Computed values

When a nanosheet of monoclinic AsSeCl (P2_1/m) (2 monolayers) is calculated with rev-vdW-DF2, the energy of cleavage is 0.26 J/m².